Simulation summary

formula, space group, system, theory, remark, result
GaP, -, "P_Ga, charge 0, atom: Ga with 4 P at 2.32 to 2.38 Å, 3.8 Å from the defect", HSE06 ΔSCF on r2SCAN geometries, "such values missed their lab check, which had only other elements", Ga 2p binding energy shift with respect to the pristine bulk -0.29 eV
InGaZnO₄ with an amorphous structure, -, "Ga atom (neighbours O at 1.84, 1.84 and 1.94 Å; H at 1.54 Å; nearest metal Ga at 3.04 Å; 1.54 Å from the defect) at an O vacancy holding two H (charge 0; as two H on metals; the missing O was bonded to 2 In and 1 Ga; nearest metals In at 2.0 Å, Ga at 2.0 Å, In at 2.9 Å, Ga at 3.6 Å and Ga at 3.9 Å)", HSE06 ΔSCF on r2SCAN geometries, not checked against measurements; a learned potential made the glass; includes a lasting rearrangement of the glass, core-electron binding energy shift ΔCEBE of Ga 2p from the Ga mean in the defect-free film -0.33 eV
amorphous Ga-Zn-O with Ga:Zn = 1:5, -, "Ga atom (with a share of the trapped electrons; neighbours O at 1.82, 1.89 and 2.00 Å; nearest metal Zn at 2.39 Å; 3.39 Å from the defect) at interstitial H (charge -1; as a hydroxyl; nearest metals Ga at 2.4 Å, Zn at 2.5 Å, Zn at 2.5 Å, Zn at 2.6 Å and Zn at 3.0 Å)", LAK ΔSCF on r2SCAN geometries, "not checked against measurements; a learned potential made the glass; it may ionize in a larger cell; metals trap two of the electrons, and in HSE06 such forms are almost never as stable as charge +1; includes a lasting rearrangement of the glass; without the cell's charged background, about 0.2 eV higher per unit of positive charge", core-electron binding energy shift ΔCEBE of Ga 2p from the Ga mean in the defect-free film -0.62 eV
GaN, -, "Na_Ga, charge -2, atom: Ga with 4 N at 1.87 to 1.97 Å, 3.2 Å from the defect", PBEsol ΔSCF on r2SCAN geometries, "such values missed their lab check, which had only other elements", Ga 2p binding energy shift with respect to the pristine bulk -0.94 eV
Ga₂O₃ with an amorphous structure, -, metal with a share of the trapped electrons at interstitial H (charge -1; with two electrons trapped on metals), r2SCAN ΔSCF, "not checked against measurements; a learned potential made the glass; without the cell's charged background, about 0.2 eV higher per unit of positive charge; most sites include a lasting rearrangement of the glass; most sites are probably less stable than at charge +1", "mean shift in Ga 2p core-electron binding energy (ΔCEBE) across 29 sites where the atom is gallium, measured from that element's average in the defect-free film -0.55 eV; lowest Ga 2p binding energy shift among 29 Ga sites with respect to the Ga average in the defect-free film -1.20 eV; Ga 2p core-level shift (CLS) from the mean Ga 2p BE of the defect-free film, maximum across the 29 sites that are Ga 0.09 eV; mean Ga 2p core-level binding-energy shift over the 20 sites bonded to 3 O (relative to the Ga mean in the defect-free film) -0.57 eV; mean Ga 2p core-level binding-energy shift over the 8 sites bonded to 4 O (relative to the Ga mean in the defect-free film) -0.57 eV"
amorphous phase of In-Ga-Zn-O with 1:1:4 cation stoichiometry, -, "Ga atom (neighbours O at 1.81, 1.87 and 1.89 Å; H at 1.53 Å; nearest metal Ga at 3.04 Å; 1.53 Å from the defect) at interstitial H (charge -1; as H on metal; nearest metals Ga at 1.5 Å, In at 2.3 Å, Zn at 2.5 Å, Zn at 2.5 Å and Zn at 3.1 Å)", HSE06 ΔSCF on r2SCAN geometries, "not checked against measurements; a learned potential made the glass; usually not the lowest form at this charge; includes a lasting rearrangement of the glass; without the cell's charged background, about 0.2 eV higher per unit of positive charge", core-electron binding energy shift ΔCEBE of Ga 2p from the Ga mean in the defect-free film -0.43 eV
amorphous phase of In-Ga-Zn-O with 1:3:2 cation stoichiometry, -, "Ga atom (with a share of the trapped electrons; neighbours O at 1.98, 1.99 and 2.02 Å; nearest metal Zn at 2.50 Å; 1.62 Å from the defect) at an O vacancy holding one H (charge -1; as H on metal; the missing O was bonded to 1 In, 1 Ga and 2 Zn; nearest metals Zn at 1.4 Å, Ga at 1.6 Å, Zn at 2.3 Å, In at 2.4 Å and Ga at 3.4 Å)", LAK ΔSCF on r2SCAN geometries, "not checked against measurements; a learned potential made the glass; it may ionize in a larger cell; metals trap two of the electrons, and in HSE06 such forms are almost never as stable as charge +1; without the cell's charged background, about 0.2 eV higher per unit of positive charge", core-electron binding energy shift ΔCEBE of Ga 2p from the Ga mean in the defect-free film -0.53 eV
amorphous Ga-Zn oxide (Ga:Zn = 5:1), -, "Ga atom (neighbours O at 1.81, 1.86, 1.90, 1.91 and 2.10 Å; nearest metal Ga at 2.90 Å), defect-free, quenched sample 2", LAK ΔSCF on r2SCAN geometries, not checked against measurements; a learned potential made the glass, core-electron binding energy shift ΔCEBE of Ga 2p from the Ga mean in the defect-free film -0.03 eV
a-HfO₂/a-InGa₃Zn₂O₈ stack, -, Ga atom (bonded to 4 O at 1.83 to 1.95 Å; 2.5 Å from the defect's centre; 5.1 Å into the amorphous InGa3Zn2O8 from the interface) at an O vacancy (charge 0; 4.1 Å into the amorphous InGa3Zn2O8 from the interface) in a stack, PBEsol ΔSCF on HSE06 geometries, atoms' shifts narrowly missed their lab check; one small model of the interface; includes a wider rearrangement of the stack, Ga 2p core-level shift relative to the same atom in the defect-free structure 0.15 eV; initial-state contribution to the Ga 2p core-level shift relative to the same atom without the defect 0.30 eV; final-state contribution to the Ga 2p core-level shift relative to the same atom without the defect -0.15 eV
amorphous phase of In-Ga-Zn-O with 5:1:6 cation stoichiometry, -, "Ga atom (neighbours O at 1.82, 1.82, 1.84 and 1.88 Å; nearest metal Zn at 3.15 Å), quenched, defect-free, sample ID 4", LAK ΔSCF on r2SCAN geometries, not checked against measurements; a learned potential made the glass, core-electron binding energy shift ΔCEBE of Ga 2p from the Ga mean in the defect-free film 0.04 eV
amorphous In-Ga-O with In:Ga = 3:1, -, "Ga atom (neighbours O at 1.80, 1.85, 1.88 and 1.89 Å; nearest metal In at 2.96 Å; 2.99 Å from the defect) at an O vacancy (charge +2; the missing O was bonded to 2 In and 1 Ga; nearest metals In at 2.4 Å, In at 2.5 Å, Ga at 3.0 Å, In at 3.2 Å and Ga at 3.4 Å)", HSE06 ΔSCF on r2SCAN geometries, "not checked against measurements; a learned potential made the glass; without the cell's charged background, about 0.2 eV higher per unit of positive charge", core-electron binding energy shift ΔCEBE of Ga 2p from the Ga mean in the defect-free film 0.17 eV
Si3N4 on the polar faces of GaN, -, Ga atom (bonded to 3 N at 1.94 to 2.09 Å and 1 Ga at 2.67 Å; 1.8 Å from the defect's centre; 0.7 Å into the GaN from the interface at the Ga face (0001) of GaN) at an N vacancy (charge -1; 1.4 Å into the GaN from the interface at the Ga face (0001) of GaN) in a stack, r2SCAN ΔSCF on HSE06 geometries, atoms' shifts narrowly missed their lab check; one small model of the interface, Ga 2p XPS chemical shift relative to the average binding energy inside defect-free GaN -0.83 eV
GaAs, -, "Li_Ga, charge -2, atom: Ga with 4 As at 2.40 to 2.48 Å, 4.0 Å from the defect", PBEsol ΔSCF on r2SCAN geometries, "such values missed their lab check, which had only other elements; one k-point can split like atoms by about 0.3 eV", Ga 2p binding energy shift with respect to the pristine bulk -0.52 eV
amorphous phase of In-Ga-Zn-O with 1:1:2 cation stoichiometry, -, metal atom (of those within 4 Å) whose 1s level changes most at interstitial H (charge +1), HSE06 ΔSCF on r2SCAN geometries, "not checked against measurements; a learned potential made the glass; without the cell's charged background, about 0.2 eV higher per unit of positive charge", "mean shift in Ga 2p core-electron binding energy (ΔCEBE) across 7 sites where the atom is gallium, measured from that element's average in the defect-free film 0.15 eV; lowest Ga 2p binding energy shift among 7 Ga sites with respect to the Ga average in the defect-free film -0.23 eV; Ga 2p core-level shift (CLS) from the mean Ga 2p BE of the defect-free film, maximum across the 7 sites that are Ga 0.26 eV"
amorphous phase of In-Ga-Zn-O with 2:3:1 cation stoichiometry, -, "Ga atom (with a share of the trapped electrons; neighbours O at 1.89, 1.93 and 1.98 Å; nearest metal Ga at 2.59 Å; 1.46 Å from the defect) at an O vacancy (charge 0; the missing O was bonded to 1 In and 2 Ga; nearest metals Ga at 1.5 Å, Ga at 1.5 Å, In at 2.3 Å, Ga at 2.7 Å and Ga at 3.5 Å)", r2SCAN ΔSCF, not checked against measurements; a learned potential made the glass, core-electron binding energy shift ΔCEBE of Ga 2p from the Ga mean in the defect-free film -0.11 eV
pseudomorphic Al0.25Ga0.75N on GaN(0001), -, Ga atom (bonded to 1 H at 1.83 Å and 4 N at 1.97 to 2.03 Å; bonded to the added H; 6.1 Å into the GaN from the interface at the Ga face (0001) of GaN) at interstitial H (charge -1; 5.5 Å into the GaN from the interface at the Ga face (0001) of GaN) in a stack, r2SCAN ΔSCF on HSE06 geometries, atoms' shifts narrowly missed their lab check; one small model of the interface; the alloy is an ordered stand-in, Ga 2p XPS chemical shift relative to the average binding energy inside defect-free GaN -0.69 eV
amorphous phase of In-Ga-Zn-O with 1:3:6 cation stoichiometry, -, "Ga atom (with a share of the trapped electrons; neighbours O at 1.82, 1.90 and 1.91 Å; nearest metal Ga at 2.35 Å; 6.42 Å from the defect) at interstitial H (charge -1; as a hydroxyl; nearest metals Zn at 2.3 Å, Zn at 2.4 Å, Ga at 2.4 Å, Zn at 2.7 Å and Zn at 2.9 Å)", r2SCAN ΔSCF, "not checked against measurements; a learned potential made the glass; metals trap two of the electrons, and in HSE06 such forms are almost never as stable as charge +1; without the cell's charged background, about 0.2 eV higher per unit of positive charge", core-electron binding energy shift ΔCEBE of Ga 2p from the Ga mean in the defect-free film -0.34 eV
amorphous phase of In-Ga-Zn-O with 3:1:1 cation stoichiometry, -, "Ga atom (neighbours O at 1.87, 1.90, 1.92 and 2.02 Å; H at 1.67 Å; nearest metal Zn at 2.92 Å; 1.68 Å from the defect) at an O vacancy holding one H (charge +1; as H on metal; the missing O was bonded to 3 In and 1 Ga; nearest metals Ga at 1.7 Å, In at 2.3 Å, In at 2.6 Å, In at 2.7 Å and In at 3.3 Å)", HSE06 ΔSCF on r2SCAN geometries, "not checked against measurements; a learned potential made the glass; without the cell's charged background, about 0.2 eV higher per unit of positive charge", core-electron binding energy shift ΔCEBE of Ga 2p from the Ga mean in the defect-free film -0.07 eV
Si, -, "(Ga_Si–C_Si) defect complex, charge -1, atom: Ga with 1 C at 2.15 Å and 3 Si at 2.44 Å, part of the defect", r2SCAN ΔSCF, "such values missed their lab check, which had only other elements; one k-point can split like atoms by about 0.3 eV", "Ga 2p BE shift referenced to the gallium-on-silicon defect with charge -1 0.39 eV; initial-state term of ΔEB(Ga 2p) (reference: Ga on the Si site, defect charge -1) 0.23 eV; final-state contribution to the Ga 2p core-level shift relative to Ga on the Si site in charge state -1 0.16 eV"
wurtzite ZnO, P63mc, "Ga on Zn's site next to Sn on Zn's site, charge +1, atom: Ga with 4 O at 1.84 to 1.87 Å, part of the defect", PBEsol ΔSCF on r2SCAN geometries, "such values missed their lab check, which had only other elements", Ga 2p BE shift referenced to the gallium-on-zinc defect with charge +1 -0.10 eV
atomistic model 2 of the all-amorphous SiO₂-on-InGaZnO₄ stack, -, Ga atom (bonded to 4 O at 1.82 to 1.87 Å; 2.3 Å from the defect's centre; 3.5 Å into the amorphous InGaZnO4 from the interface) at interstitial H (charge +1; 5.0 Å into the amorphous InGaZnO4 from the interface) in a stack, PBEsol ΔSCF on HSE06 geometries, atoms' shifts narrowly missed their lab check; one small model of the interface; includes a wider rearrangement of the stack, Ga 2p core-level shift relative to the same atom in the defect-free structure 0.42 eV; initial-state contribution to the Ga 2p core-level shift relative to the same atom without the defect 0.40 eV; final-state contribution to the Ga 2p core-level shift relative to the same atom without the defect 0.02 eV
GaN(11̄00) with an overlayer of SiO₂, -, Ga atom (bonded to 1 O at 1.81 Å and 3 N at 1.96 to 1.99 Å; 0.6 Å into the GaN from the interface) in a stack, PBEsol ΔSCF on HSE06 geometries, atoms' shifts narrowly missed their lab check; one small model of the interface, "Ga 2p core-level shift with respect to the mean binding energy in the GaN interior 0.18 eV; Ga 2p core-level shift in the initial-state approximation, referenced to the mean line inside the GaN -0.19 eV; electronic relaxation contribution to the Ga 2p BE shift from the average over interior gallium atoms of the GaN 0.37 eV"
amorphous In-Ga-O with In:Ga = 1:2, -, "Ga atom (neighbours O at 1.89, 1.93, 1.94, 1.97 and 2.22 Å; nearest metal In at 2.99 Å; 2.28 Å from the defect) at interstitial H (charge +1; as a hydroxyl; nearest metals Ga at 2.3 Å, In at 2.5 Å, In at 2.5 Å, Ga at 2.7 Å and Ga at 2.9 Å)", HSE06 ΔSCF on r2SCAN geometries, "not checked against measurements; a learned potential made the glass; without the cell's charged background, about 0.2 eV higher per unit of positive charge", core-electron binding energy shift ΔCEBE of Ga 2p from the Ga mean in the defect-free film 0.36 eV
amorphous Ga-Zn-O with Ga:Zn = 1:1, -, "Ga atom (with a share of the trapped electrons; neighbours O at 1.83, 1.90 and 1.95 Å; nearest metal Ga at 2.38 Å; 2.29 Å from the defect) at an O vacancy holding one H (charge -1; as H on metal; the missing O was bonded to 3 Ga; nearest metals Ga at 1.8 Å, Ga at 1.9 Å, Ga at 2.3 Å, Zn at 3.1 Å and Zn at 3.2 Å)", LAK ΔSCF on r2SCAN geometries, "not checked against measurements; a learned potential made the glass; metals trap two of the electrons, and in HSE06 such forms are almost never as stable as charge +1; without the cell's charged background, about 0.2 eV higher per unit of positive charge", core-electron binding energy shift ΔCEBE of Ga 2p from the Ga mean in the defect-free film -0.47 eV